Computed values

Formula & Case & Theory & Remark & Result \\
\hline
the Σ35 (513)[11-2] symmetric tilt grain boundary in CsCl-type RuAl & - & PBEsol + Landauer transport & the same calculation in r2SCAN missed its lab check on pure metals' clean boundaries & Sharvin-corrected specific resistance 1.12 fΩ m²; average probability of electron reflection 60.4 %; area-normalised Landauer conductance, G/A 0.5371 ×10¹⁵ S/m² \\
Pd3Si-terminated Fe2P-type Pd2Si(0001) / 7.4 Cl atoms per nm² / Pd3Si2-terminated Fe2P-type Pd2Si(0001) junction & bottom-to-top order, close-packed directions parallel, both leads aligned & r²SCAN + Landauer transport & this method missed its lab check on sharp joins of pure metals; an idealized interface & Sharvin-corrected specific resistance 8.09 fΩ m²; average probability of electron reflection 79.4 %; area-normalised Landauer conductance, G/A 0.09815 ×10¹⁵ S/m² \\
the Σ17 (223)[1-10] symmetric tilt grain boundary in rock-salt TiN & - & PBEsol + Landauer transport & the same calculation in r2SCAN missed its lab check on pure metals' clean boundaries & Sharvin-corrected specific resistance 1.08 fΩ m²; average probability of electron reflection 58.5 %; area-normalised Landauer conductance, G/A 0.5437 ×10¹⁵ S/m² \\
hcp Ru(0001)/FeB-type HfSi(010) interface & sequence from the lowest layer up, 12:2 near-coincidence of surface cells, strains within 1.7%, 1° rotation between one crystal's close-packed rows and the next's & PBEsol + Landauer transport & the same calculation in r2SCAN missed its lab check on sharp joins of pure metals; an idealized interface; may not be converged & Sharvin-corrected specific resistance 5.16 fΩ m²; average reflection probability R for electrons incident from the lower Ru side 92.2 %; mean electron reflection probability for incidence from the upper HfSi 45.1 %; area-normalised Landauer conductance, G/A 0.1330 ×10¹⁵ S/m² \\
the fcc Cu(111) / 6.8 C atoms per nm² / hcp Ru(0001) junction & listed from the bottom up, matched at 13:12 surface cells, strained by up to 1.4%, each crystal's close-packed rows turned from the last one's by 16° & LAK + Landauer transport & the same calculation in r2SCAN missed its lab check on sharp joins of pure metals; an idealized interface & Sharvin-corrected specific resistance 0.970 fΩ m²; average reflection probability R for electrons incident from the lower Cu side 47.4 %; mean electron reflection probability for incidence from the upper Ru 66.3 %; area-normalised Landauer conductance, G/A 0.5855 ×10¹⁵ S/m² \\
61° ($\bar{5}$ 5 $\bar{2}$)/($\bar{1}$ 1 1) asymmetric grain boundary in θ-CuAl$_{2}$ & - & r²SCAN + Landauer transport & this method missed its lab check on pure metals' clean boundaries & Sharvin-corrected specific resistance 0.491 fΩ m²; average probability that an electron coming from the ($\bar{5}$ 5 $\bar{2}$) grain is reflected 30.8 %; average probability that an electron coming from the ($\bar{1}$ 1 1) grain is reflected 32.9 %; area-normalised Landauer conductance, G/A 0.6479 ×10¹⁵ S/m² \\
fcc copper (111) junction containing 12 hydrogen atoms per square nanometre at the interface & bottom-to-top order, close-packed directions parallel, both leads aligned & LAK + Landauer transport & the same calculation in r2SCAN missed its lab check on sharp joins of pure metals; an idealized interface & Sharvin-corrected specific resistance 0.289 fΩ m²; average probability of electron reflection 24.4 %; area-normalised Landauer conductance, G/A 0.8446 ×10¹⁵ S/m² \\
Os-rich APB on (1 0 0) with R = 1/2[1 $\bar{1}$ 1] in CsCl-type OsAl & - & PBEsol + SOC + Landauer transport & the same calculation in r2SCAN missed its lab check on pure metals' clean boundaries & Sharvin-corrected specific resistance 5.45 fΩ m²; average probability of electron reflection 86.8 %; area-normalised Landauer conductance, G/A 0.1594 ×10¹⁵ S/m² \\
bcc W(110)/Os$_{2}$Al$_{3}$-type Ru$_{2}$Al$_{3}$(110) interface & sequence from the lowest layer up, 13:3 near-coincidence of surface cells, strains within 2%, 1° rotation between one crystal's close-packed rows and the next's & LAK + Landauer transport & the same calculation in r2SCAN missed its lab check on sharp joins of pure metals; an idealized interface & Sharvin-corrected specific resistance 3.00 fΩ m²; average reflection probability R for electrons incident from the lower W side 69.1 %; mean electron reflection probability for incidence from the upper Ru$_{2}$Al$_{3}$ 58.8 %; area-normalised Landauer conductance, G/A 0.2131 ×10¹⁵ S/m² \\
TaN (32$\bar{5}$1) twin boundary (WC type) & - & LAK + Landauer transport & the same calculation in r2SCAN missed its lab check on pure metals' clean boundaries; sensitive to the cell, as the crystal has few channels & Sharvin-corrected specific resistance 169 fΩ m²; average probability of electron reflection 82.8 %; area-normalised Landauer conductance, G/A 0.004902 ×10¹⁵ S/m² \\
the Σ41 (540)[001] symmetric tilt grain boundary in fcc Ir & - & PBEsol + Landauer transport & the same calculation in r2SCAN missed its lab check & Sharvin-corrected specific resistance 0.307 fΩ m²; average probability of electron reflection 38.5 %; area-normalised Landauer conductance, G/A 1.255 ×10¹⁵ S/m² \\
the bcc Mo(110) / one sheet of 2H-MoS2 / bcc Mo(110) junction & listed from the bottom up, matched at 6:5:6 surface cells, strained by up to 1.5%, each crystal's close-packed rows turned from the last one's by 19° then 19°, taking the sheet's zigzag rows & LAK + Landauer transport & the same calculation in r2SCAN missed its lab check on sharp joins of pure metals; an idealized interface & Sharvin-corrected specific resistance 2.44 fΩ m²; average probability of electron reflection 72.8 %; area-normalised Landauer conductance, G/A 0.2981 ×10¹⁵ S/m² \\